First-principles data

rhombohedral BaTiO₃, Mo interstitial defect by HSE06 hybrid DFT (remark: the guest may have taken a host atom's site) -> distance from the Mo atom to its nearest neighbour, O (charge +6) 1.79 Å, distance from the Mo atom to its nearest neighbour, O (charge +5) 1.80 Å, distance from the Mo atom to its nearest neighbour, O (charge +4) 1.83 Å, distance from the Mo atom to its nearest neighbour, O (charge +3) 1.91 Å
Aurivillius-phase SrBi₂Ta₂O₉ in Cmc2₁, #36, Mo atom occupying a Ta lattice site by r2SCAN meta-GGA -> distance from the Mo atom to its nearest neighbour, O (charge 0) 1.77 Å, displacement of the Mo atom from the lattice site (charge 0) 0.02 Å, distance from the Mo atom to its nearest neighbour, O (charge -1) 1.78 Å, displacement of the Mo atom from the lattice site (charge -1) 0.01 Å